Computed values

monoclinic SnGe2Si13 [Cm, no. 8], neutral Ge vacancy (VGe) (next to 1 Ge and 3 Si), 32-atom supercell by HSE06 (remark: doubtful: the cell, or its vacuum, may be too small for this result) → calculated widest DOS gap near the Fermi level EF 0.651 eV, calculated occupied-unoccupied gap 0.651 eV
cubic Sr6ZrO8 [Fm-3m, no. 225], P substitutional on O (PO) (6-fold site), with 6.25% phosphorus by DD-RSH-CAM → calculated widest DOS gap near the Fermi level EF 2.275 eV, total magnetic moment per cell 1 μ_B, highest spin moment of any atom 0.342 μ_B
triclinic Pb7S2Se2Te3 [P-1, no. 2], neutral Se antisite on the Te site (SeTe) (site 2 of 2), 28-atom supercell by HISS → calculated widest DOS gap near the Fermi level EF 1.055 eV, calculated occupied-unoccupied gap 1.055 eV
inverse spinel NiAl2O4 [Imma, no. 74], neutral Al vacancy (VAl) (4-fold site), 28-atom supercell by DSH → calculated widest DOS gap near the Fermi level EF 3.167 eV, calculated occupied-unoccupied gap 0.000 eV, total magnetic moment per cell 5 μ_B, highest spin moment of any atom 1.644 μ_B [experiment: undoped NiAl2O4 (spinel, Fd-3m): optical gap = 3.34 eV (ceramic, 298 K, UV-Vis absorption)]
orthorhombic Ga4TeSe3 [Pmn21, no. 31] by r2SCAN+D3(BJ) → calculated widest DOS gap near the Fermi level EF 1.171 eV, calculated occupied-unoccupied gap 1.171 eV
monoclinic In2Ga2BAs5 [Cm, no. 8], Ge substitutional on As (GeAs) (site 2 of 5), 1 out of 15 by HSE06 → calculated widest DOS gap near the Fermi level EF 0.640 eV, calculated occupied-unoccupied gap 0.000 eV
cubic Cs2MnZnF6 [Fm-3m, no. 225] by HSE06 → calculated widest DOS gap near the Fermi level EF 4.998 eV, calculated occupied-unoccupied gap 4.998 eV, highest spin moment of any atom 4.510 μ_B
monoclinic La4LuScO9 [Cm, no. 8] by HSE06 → calculated widest DOS gap near the Fermi level EF 5.200 eV, calculated occupied-unoccupied gap 5.200 eV
orthorhombic HfGeSi2O8 [Immm, no. 71], neutral Si antisite on the Hf site (SiHf), 48-atom supercell by GW (G0W0@r2SCAN) → calculated widest DOS gap near the Fermi level EF 4.978 eV, calculated occupied-unoccupied gap 4.978 eV
trigonal SnPtS4 [P-3m1, no. 164], neutral native Sn interstitial (Sn_{i}), 36-atom supercell by HSE06+D3(BJ) → calculated widest DOS gap near the Fermi level EF 0.216 eV, calculated occupied-unoccupied gap 0.000 eV
Zn4SSe3 [P-4m2] by RS-DDH → calculated widest DOS gap near the Fermi level EF 2.662 eV, calculated occupied-unoccupied gap 2.662 eV
β-MoSi2 [P6222] by HSE06 → calculated widest DOS gap near the Fermi level EF 0.554 eV, calculated occupied-unoccupied gap 0.554 eV
monoclinic Ag4HgGe2S7 [Cc, no. 9], Mg substitutional on Ag (MgAg) (site 2 of 4), 1 out of 8 by mTASK → calculated widest DOS gap near the Fermi level EF 1.391 eV, calculated occupied-unoccupied gap 0.000 eV
Cd3SeTe2 [Cc] by HSE06 → calculated widest DOS gap near the Fermi level EF 1.410 eV, calculated occupied-unoccupied gap 1.410 eV
pyrochlore-type La2Zr2O7, Sn substitutional on Zr (SnZr), 1 out of 8 by HSE06 → calculated widest DOS gap near the Fermi level EF 5.717 eV, calculated occupied-unoccupied gap 5.717 eV
monoclinic Hf3VO8 [C2/m, no. 12], neutral O vacancy (Vac_{O}) (site 3 of 3), 36-atom supercell by r2SCAN+rVV10 → calculated widest DOS gap near the Fermi level EF 1.342 eV, calculated occupied-unoccupied gap 0.031 eV
γ-Ag3SI, As substitutional on S (AsS), 1 out of 7 by r2SCAN → calculated widest DOS gap near the Fermi level EF 0.701 eV, calculated occupied-unoccupied gap 0.000 eV [experiment: undoped Ag3SI (β, Pm-3m): optical gap = 1.11 eV (298 K, annealed, photoacoustic spectroscopy)]
CrVO4-type PVO4, neutral P antisite on the vanadium site (P_{V}), 36-atom supercell by HSEsol (remark: not the ground state) → calculated widest DOS gap near the Fermi level EF 2.693 eV, calculated occupied-unoccupied gap 2.693 eV, total magnetic moment per cell 10 μ_B, highest spin moment of any atom 1.660 μ_B
monoclinic Cs3KAu2P2 [Pm, no. 6], neutral P vacancy (VP) (site 1 of 2), 32-atom supercell by HSE06 (remark: doubtful: the moment doesn't fit the electron count, so bands are partly filled on this k-mesh) → calculated widest DOS gap near the Fermi level EF 1.099 eV, calculated occupied-unoccupied gap 0.000 eV, total magnetic moment per cell 0.764 μ_B, highest spin moment of any atom 0.018 μ_B
In4Ga4S3Se5 [P3m1] by LDA → calculated widest DOS gap near the Fermi level EF 0.415 eV, calculated occupied-unoccupied gap 0.415 eV
cubic HgZn3S4 [P-43m, no. 215] by DD-RSH-CAM → calculated widest DOS gap near the Fermi level EF 2.901 eV, calculated occupied-unoccupied gap 2.901 eV
rhombohedral VAl2B2O7 [R32, no. 155], Hf substitutional on vanadium (Hf_{V}), 1 out of 4 by HSE06 → calculated widest DOS gap near the Fermi level EF 2.356 eV, calculated occupied-unoccupied gap 0.584 eV, total magnetic moment per cell 11 μ_B, highest spin moment of any atom 2.668 μ_B
orthorhombic Al8P6AsSb [Amm2, no. 38] by DSH → calculated widest DOS gap near the Fermi level EF 1.711 eV, calculated occupied-unoccupied gap 1.711 eV
monoclinic InGa4P4As [Cm, no. 8], Sn substitutional on Ga (SnGa) (site 3 of 4), 1 out of 12 by AM05 → calculated widest DOS gap near the Fermi level EF 1.068 eV, calculated occupied-unoccupied gap 0.000 eV